{"formula": "Pt4Sn (001) surface", "sg": "Imma", "case": "14.7 Å slab", "xc": "PET-MAD-S 1.6 (machine-learned potential)", "surface energy [J/m2]": 1.73}